## Cu$_6$PdLi (No. 123), 1:1 superlattice
LDA results
density of states within about 0.4 eV of the Fermi energy: 0.278 states/eV per atom

## Ni$_5$Cu$_5$Ti$_2$ (No. 47), 1:1 superlattice
HSE06 results
calculated band gap: 0.00 eV